Calculated properties

| crystal | symmetry | system | theory | remark | result |
|---|---|---|---|---|---|
| gas-phase reaction Nb(OiPr)5 + NH3 → Nb(NH2)(OiPr)4 + iPrOH | - | - | transition-state theory on PBE0-D3(BJ) | not checked against measurements; the saddle lies below the separated products; the barrier from the reactants' complex may be much higher | decadic logarithm of the rate per molecule (s⁻¹) at T = 200 °C with 100 Pa of the co-reactant -0.6; decadic logarithm of the rate per molecule (s⁻¹) at T = 300 °C with 100 Pa of the co-reactant -0.3; decadic logarithm of the rate per molecule (s⁻¹) at T = 400 °C with 100 Pa of the co-reactant 0.0 |
| gas-phase ion-pair process e⁻ + B(SiCl3)Cl2 → BCl2⁺ + SiCl3⁻ + e⁻ | - | - | r²SCAN-D4//ωB97X-D3(BJ) | not checked against measurements | thermodynamic energy threshold E_thr at 0 K 8.19 eV |
| Cu | Fm-3m | Hf on Cu's site at the extrinsic stacking fault on (111) | RPBE on r²SCAN geometries | not checked against measurements | segregation energy at the site closest to the fault plane (negative = bound) -0.048 eV |
| the gas-phase dissociation CHFBr2⁻ (in loosely held pieces) → CHBr2 + F⁻ | - | - | ωB97M-V//ωB97X-D3(BJ) | not checked against measurements | energy change on dissociation at 0 K 2.31 eV |